Crystal, System, Method, Remark, Valence band maximum below the vacuum level [eV]
HfSSe, "sheet, +0.8% biaxial strain in its plane", PBE, -, 5.93
SnSe2, two-dimensional structure, PBE, -, 6.05
ordered PbS0.5Se0.5, "two-dimensional structure, +2% uniaxial strain in its plane, at right angles to a shortest lattice vector", LDA, doubtful, 4.69
Sn2SiGeSe8, sheet, PBE, -, 5.74
MoSe2, "sheet, on the lattice of MoS2", HSE06, -, 5.57
Bi3In2GaSe6Te3, two-dimensional structure, PBEsol, doubtful, 5.01
TiSSe, "sheet, on the lattice of SnSSe", PBEsol, doubtful, 5.70
Ge2Sc2S5, two-dimensional structure, HSE06, -, 6.33
SnSSe, two-dimensional structure, PBE+SOC, doubtful, 5.93
ordered SnS1.8Se0.2, "two-dimensional structure, +3% biaxial strain in its plane", PBE, doubtful, 6.62
MoS2, "sheet, on the lattice of MoSe2", PBEsol, -, 5.76
InS, two-dimensional structure, PBEsol, -, 6.43
GeS, two-dimensional structure, WC, -, 4.60
LiInCl4, sheet, PBE, -, 8.05
MoO3, "two-dimensional structure, +0.5% biaxial strain in its plane", PBEsol, -, 8.52
MoSTe, "two-dimensional structure, +2% biaxial strain in its plane", AM05, doubtful, 4.28